Computed values

[r²SCAN-D4//ωB97X-D3(BJ)] unimolecular decomposition of HOCO(g) to C(OH)(g) and O(g), parent molecule: hydroxyformyl radical (remark: not checked against measurements): bond strength (BDE, 0 K) = 6.78 eV